Calculated properties

Q: What does HSE06 give for AuSiP (R3m)?
A: The ε_inf is 11.08, the lowest zone-centre optical mode frequency is 109 cm^-1 and the ω_max(Γ) with LO–TO splitting is 565 cm^-1.

Q: What does optB86b-vdW give for TlF-I?
A: The volumetric mass density is 8.67 g cm⁻³ and the energy above the lowest-energy combination of other phases is -211 meV atom⁻¹.
As measured, TlF (Pbcm) has a density of 8.4 g/cm³.

Task: estimate the HSE06 result for NaIn(CO3)2 (R-3).
Answer: net magnetization 0.00 μ_B/atom

Q: What does the Bethe-Salpeter equation (on r2SCAN's bands) give for Na2HSI (#160)?
A: The BSE-calculated electron–hole binding energy of the lowest-lying spin-singlet exciton is 0.845 eV, the energy offset ΔE of the lowest optically bright exciton from the lowest singlet state is 0.000 meV, the total oscillator strength density of the lowest-lying bright exciton is 0.13 per nm³, the f_osc (first bright exciton, optimal polarization) is 0.2 per nm³ and the ΔEST is 825.6 meV.